Calculated properties

According to r2SCAN ΔSCF, a Ga atom (with a share of the trapped electrons; neighbours O at 1.85, 1.89 and 1.90 Å; nearest metal In at 2.67 Å; 5.32 Å from the defect) at interstitial H (charge -1; as a hydroxyl; nearest metals Ga at 2.4 Å, In at 2.4 Å, In at 2.7 Å, Ga at 2.9 Å and In at 2.9 Å) in amorphous In-Ga-Zn-O (In:Ga:Zn = 5:1:3) (remark: not checked against measurements; a learned potential made the glass; the structure isn't a minimum in HSE06; metals trap two of the electrons, and in HSE06 such forms are almost never as stable as charge +1; includes a lasting rearrangement of the glass; without the cell's charged background, about 0.2 eV higher per unit of positive charge) has a core-level Ga 2p binding-energy shift (relative to its element's mean in the defect-free film) of -0.29 eV.